hybrid DFT (HSE06) gives neutral V(La) in LaScNi4 in F-43m, No. 216 (24-atom supercell, referenced to the pure elements) (remark: doubtful: it includes the strain energy of another functional's geometry) a formation energy of -0.21 eV.
DFT (r2SCAN) gives neutral V(Co) (next to 8 Ga) in Co4ZnGa3 in P4/mmm, No. 123 (32-atom supercell, referenced to the pure elements) (remark: doubtful) a formation energy of -0.11 eV.
PET-MAD-S 1.6 (machine-learned potential) gives neutral V(Sn) in La3Rh2PtSn3 in P31m, No. 157 (27-atom supercell, referenced to the pure elements) a formation energy of 2.02 eV.
hybrid DFT (HSE06) gives a neutral Au-on-Ga antisite (4-fold site) in SrPdAuGa2 in Cmme (30-atom cell, from the pure elements) (remark: doubtful: it includes the strain energy of another functional's geometry) a formation energy of 0.29 eV.
DFT (PBEsol) predicts that neutral V(Pd) (site 2 of 2) in TiPd3 in I4/mmm, No. 139 (32-atom cell, Pd-rich growth conditions) has a formation energy of 2.23 eV.
DFT (PBEsol) gives neutral In(Sb) (site 1 of 2) in ordered InAs0.2Sb0.8 in C2/m, No. 12 (30-atom supercell, referenced to the pure elements) a formation energy of -0.01 eV.
SevenNet-0 (machine-learned potential) predicts that a neutral Y vacancy (next to 3 Sb and 3 Te) in Y6Sb2AsTe3 in P-1 (36-atom cell, from the pure elements) has a formation energy of 1.48 eV.
DFT (r2SCAN) predicts that neutral V(Ga) (next to 6 Ga, 1 In and 3 Zn) in Zn6InGa8 in R-3, No. 148 (30-atom supercell, referenced to the pure elements) has a formation energy of 0.02 eV.
DFT (r2SCAN) gives neutral V(N) (site 1 of 5) in In3Al3N5P in Cm, No. 8 (36-atom supercell, referenced to the pure elements) a formation energy of 2.80 eV.
OFR2 gives neutral O(i) in PbSn3Se4 in Cmmm, No. 65 (32-atom supercell, referenced to the pure elements) (remark: doubtful: it includes the strain energy of another functional's geometry) a formation energy of -0.86 eV.
vdW-DF-cx gives neutral V(N) in SrCaNI in P-6m2, No. 187 (32-atom supercell, referenced to the pure elements) (remark: doubtful: it includes the strain energy of another functional's geometry) a formation energy of 4.05 eV.
WC gives neutral Ga(Te) in MgGaAlSe3Te in P1, No. 1 (35-atom supercell, referenced to the pure elements) (remark: doubtful: it includes the strain energy of another functional's geometry) a formation energy of 2.50 eV.
hybrid DFT (HSE06) gives neutral V(Y) (next to 3 As, 1 P and 2 Se) in Y8As4PSe3 in R-3m, No. 166 (32-atom supercell, referenced to the pure elements) (remark: doubtful: it includes the strain energy of another functional's geometry) a formation energy of 3.44 eV.
DFT (PBEsol) predicts that neutral V(Ba) in BaCu2Al3 in Cmcm, No. 63 (24-atom supercell, referenced to the pure elements) has a formation energy of 2.36 eV.
DFT (PBEsol) gives neutral Ca(i) in CaMgCu in P31m, No. 157 (27-atom supercell, referenced to the pure elements) (remark: doubtful: a label or description may not fit the structure that was computed) a formation energy of 2.21 eV.
DFT (r2SCAN) gives neutral Ga(Al) (next to 1 P and 3 Sb) in GaAl4P2Sb3 in Imm2, No. 44 (30-atom supercell, referenced to the pure elements) a formation energy of 0.17 eV.